First-principles data

HfZr2TiO8 in I-4, substitutional vanadium impurity at the titanium site, on 1 of 4 sublattice sites | r2SCAN | energy of substitution: 2.3 eV
tungsten digermanide in Immm, Hf_W center, +0.8% biaxial strain in the (100) plane, 1/9 doping | SevenNet-0 (machine-learned potential) | energy of substitution: -1.0 eV
NbWS4, Sc substituting for Nb in a sheet, 1 in 6 | PBEsol | energy of substitution: 0.4 eV
Hf2Zr2C3N in R-3m, Pb_Hf center, on 1 of 8 sublattice sites | PBEsol | energy of substitution: 7.6 eV
trigermanium tetranitride in P31c, Al_Ge center (site 2 of 2), on 1 of 12 sublattice sites | r2SCAN (remark: doubtful: it includes the strain energy of another functional's geometry) | energy of substitution: -1.0 eV
lautite (CuAsS) in Pnma, Ni_Cu center, on 1 of 8 sublattice sites | AM05 (remark: doubtful: it includes the strain energy of another functional's geometry) | energy of substitution: 0.0 eV
Sr2ZrSnO6 in I4/m, Ba_Sr center, on 1 of 6 sublattice sites | PBEsol | energy of substitution: 0.2 eV
In3AsSb2 in P-3m1, P_As center, on 1 of 4 sublattice sites | revTPSS (remark: doubtful: it includes the strain energy of another functional's geometry) | energy of substitution: 0.2 eV
In7GaTeSe7 in P3m1, As_Se center (site 4 of 7), on 1 of 28 sublattice sites | PBE+D3(BJ) | energy of substitution: 1.6 eV
MgInAlO4 in R3m, Hg substituting for Al, 1 in 4 | PBE+D3(BJ) (remark: doubtful: it includes the strain energy of another functional's geometry) | energy of substitution: 8.3 eV
Lu6ZnSnC2 in P4/mmm, Si substituting for C, 1 in 6 | PET-MAD-S 1.6 (machine-learned potential) | energy of substitution: 2.6 eV
MnHg2S3 in I-4m2, Tl substituting for Hg, 1 in 8 | SevenNet-0 (machine-learned potential) | energy of substitution: -0.1 eV